First-principles data

C13H20N2O (P-1); r²SCAN+rVV10; electrons per atom (filled shells, N 2p) 3.5; band centre from the valence band top (filled shells, N 2p) -5.60 eV
SrGa2(P2O7)2 (P-1, #2); r²SCAN; electrons per atom (filled shells, Ga 4s) 0.5; band centre from the valence band top (filled shells, Ga 4s) -7.44 eV; electrons per atom (filled shells, Ga 4p) 0.8; band centre from the valence band top (filled shells, Ga 4p) -5.25 eV; electrons per atom (filled shells, P 3p) 1.1; band centre from the valence band top (filled shells, P 3p) -5.27 eV
intermetallic VMoPt4 (P4/mmm, #123); r²SCAN; electrons per atom (filled shells, V 3d) 3.8; band centre from the Fermi level (filled shells, V 3d) -1.95 eV; electrons per atom (filled shells, Mo 4d) 5.2; band centre from the Fermi level (filled shells, Mo 4d) -3.22 eV; electrons per atom (filled shells, Pt 5d) 8.9; band centre from the Fermi level (filled shells, Pt 5d) -3.86 eV
YZrFe2Ge2C (Cm, #8); r²SCAN; electrons per atom (filled shells, Y 4d) 2.2; electrons per atom (filled shells, Zr 4d) 3.0; band centre from the Fermi level (filled shells, Zr 4d) -2.71 eV; electrons per atom (filled shells, Fe 3d) 6.7; band centre from the Fermi level (filled shells, Fe 3d) -3.01 eV; electrons per atom (filled shells, Ge 4s) 1.4
intermetallic La3Ga2Al9 (Immm, #71); r²SCAN; electrons per atom (filled shells, La 5d) 2.4; band centre from the Fermi level (filled shells, La 5d) -2.44 eV; electrons per atom (filled shells, La 4f) 0.2; band centre from the Fermi level (filled shells, La 4f) -1.54 eV; electrons per atom (filled shells, Ga 4s) 1.1; band centre from the Fermi level (filled shells, Ga 4s) -6.58 eV
intermetallic Nb13Rh3 (Amm2, #38); r²SCAN; electrons per atom (filled shells, Nb 4d) 4.2; band centre from the Fermi level (filled shells, Nb 4d) -2.09 eV; electrons per atom (filled shells, Rh 4d) 8.2; band centre from the Fermi level (filled shells, Rh 4d) -3.17 eV
orthorhombic perovskite cadmium metastannate; r²SCAN; electrons per atom (filled shells, O 2p) 5.1; band centre from the valence band top (filled shells, O 2p) -2.04 eV
LaNi2GaSi (P4/nmm); r²SCAN; electrons per atom (filled shells, Ga 4s) 1.2; band centre from the Fermi level (filled shells, Ga 4s) -6.38 eV; electrons per atom (filled shells, Ga 4p) 2.2; band centre from the Fermi level (filled shells, Ga 4p) -2.98 eV; electrons per atom (filled shells, Si 3p) 3.0; band centre from the Fermi level (filled shells, Si 3p) -3.18 eV
intermetallic VPt7 (I4/mmm, #139); r²SCAN; electrons per atom (filled shells, V 3d) 3.7; band centre from the Fermi level (filled shells, V 3d) -2.39 eV; electrons per atom (filled shells, Pt 5d) 8.9; band centre from the Fermi level (filled shells, Pt 5d) -3.66 eV
strontium indium germanide (Sr2In2Ge3) (C2/m, #12); r²SCAN; electrons per atom (filled shells, In 5s) 1.1; band centre from the Fermi level (filled shells, In 5s) -5.77 eV; electrons per atom (filled shells, In 5p) 1.9; band centre from the Fermi level (filled shells, In 5p) -3.61 eV; electrons per atom (filled shells, Ge 4s) 1.5; band centre from the Fermi level (filled shells, Ge 4s) -7.89 eV
intermetallic SrAg9Bi2 (R-3m, #166); r²SCAN; electrons per atom (filled shells, Ag 4d) 9.9; band centre from the Fermi level (filled shells, Ag 4d) -4.78 eV; electrons per atom (filled shells, Bi 6s) 2.0; band centre from the Fermi level (filled shells, Bi 6s) -10.83 eV; electrons per atom (filled shells, Bi 6p) 3.6; band centre from the Fermi level (filled shells, Bi 6p) -2.78 eV
Hf2Mn3Ga (P63/mmc); r²SCAN; electrons per atom (filled shells, Ga 4p) 2.9; band centre from the Fermi level (filled shells, Ga 4p) -2.95 eV
Ba6PoO8 (Fm-3m, #225); r²SCAN; electrons per atom (filled shells, Ba 5p) 5.8; band centre from the valence band top (filled shells, Ba 5p) -11.65 eV; electrons per atom (filled shells, Po 6p) 1.8; band centre from the valence band top (filled shells, Po 6p) -4.13 eV; electrons per atom (filled shells, O 2p) 5.3; band centre from the valence band top (filled shells, O 2p) -1.76 eV
magnesium palladium telluride (MgPd8Te2) (P-1, #2); r²SCAN; electrons per atom (filled shells, Pd 4d) 9.4; band centre from the Fermi level (filled shells, Pd 4d) -2.78 eV; electrons per atom (filled shells, Te 5s) 1.7; band centre from the Fermi level (filled shells, Te 5s) -12.86 eV; electrons per atom (filled shells, Te 5p) 3.9; band centre from the Fermi level (filled shells, Te 5p) -5.32 eV
rhodium palladium copper antimonide (RhPdCuSb) (F-43m, #216); r²SCAN; electrons per atom (filled shells, Sb 5s) 1.5; band centre from the Fermi level (filled shells, Sb 5s) -11.00 eV; electrons per atom (filled shells, Sb 5p) 3.3; band centre from the Fermi level (filled shells, Sb 5p) -5.02 eV
HAsTeO5 (P21/c); r²SCAN+rVV10; electrons per atom (filled shells, Te 5s) 1.5; band centre from the valence band top (filled shells, Te 5s) -7.97 eV; electrons per atom (filled shells, Te 5p) 1.8; band centre from the valence band top (filled shells, Te 5p) -4.31 eV; electrons per atom (filled shells, O 2p) 5.0; band centre from the valence band top (filled shells, O 2p) -2.78 eV